Computed values

a-GeSe2, reaction Ge-Se + HF → Ge-F + H-Se of one molecule with one Ge-Se bond, transition state for attack on a representative 2.41 Å Ge–Se bond, attacked Ge coordinated by 4 Se, leaving Se by 2 Ge at 103° to that bond by r2SCAN+rVV10 (remark: a learned potential made the glass; a higher saddle may lie on the way) → Bader charge of the attacked Ge 1.27 e, Bader charge of the leaving Se -0.14 e, Bader charge of the molecule's F -0.76 e, Bader charge of the transferred H -0.03 e
amorphous GeS2, reaction Ge-S + H2S → Ge-SH + H-S of one molecule with one Ge-S bond, at one 2.15 Å bond picked for a low transition state, with the attacked Ge bonded to 3 S, and the leaving S to 2 Ge at an angle of 105° to the bond, with the molecule beside it, before it reacts by r2SCAN+rVV10 (remark: a learned potential made the glass) → Bader charge of the attacked Ge 1.38 e, Bader charge of the leaving S -0.68 e, Bader charge of the molecule's S 0.02 e, Bader charge of the transferred H 0.06 e
a-GeSe, reaction Ge-Ge + HCl → Ge-Cl + H-Ge of one molecule with one Ge-Ge bond, at one 2.5 Å bond picked as typical, with the attacked Ge bonded to 3 Se and 1 Ge, and the leaving Ge to 4 Ge at angles of 82°, 107° and 112° to the bond, at the transition state by r2SCAN+rVV10 (remark: a learned potential made the glass; other bonds change too) → Bader charge of the attacked Ge 0.92 e, Bader charge of the leaving Ge 0.18 e, Bader charge of the molecule's Cl -0.55 e, Bader charge of the transferred H -0.10 e
a-GeO2, reaction Ge-O + CH3OH → Ge-OCH3 + H-O of one molecule with one Ge-O bond, at a single Ge–O bond (length 1.77 Å) picked for a low-lying product, the Ge attacked having 4 O bonded and the O leaving having 2 Ge, angled 111° to the bond, product structure by r2SCAN+rVV10 (remark: a learned potential made the glass; other bonds change too; the attacked bond doesn't fully break) → Bader charge of the attacked Ge 2.52 e, Bader charge of the leaving O -1.27 e, Bader charge of the molecule's O -1.17 e, Bader charge of the transferred H 0.67 e